formula, symmetry, case, theory, remark, axial ⁹¹Zr hyperfine coupling b (A∥ = a + 2b) [MHz]
monoclinic ZrO2, P21/c, "interstitial Zr, charge -1, spin 1/2, about C1 symmetry, nucleus: Zr with 7 O at 2.04 to 2.34 Å, 4.19 Å from the atom with the most spin", r2SCAN on HSE06 geometries, "hardly checked against measurements for such a metal; the orbital term is left out, and may be large; the isotropic part lacks core polarization; in a test radical the isotropic part was over 25% off the all-electron value", 1.12
ordered Hf₀.₅Zr₀.₅O₂, "Pc, No. 7", "Sb-on-Hf substitution (SbHf), polar orthorhombic phase, Hf and Zr in alternate (001) planes, charge -2, spin 1/2, about C1 symmetry, nucleus: Zr with 7 O at 2.13 to 2.35 Å, with the most spin", r2SCAN on HSE06 geometries, "hardly checked against measurements for such a metal; this charge is never the stable one; a lower, rearranged state exists; the orbital term is left out, and may be large; the isotropic part lacks core polarization; in a test radical the isotropic part was over 25% off the all-electron value", -7.33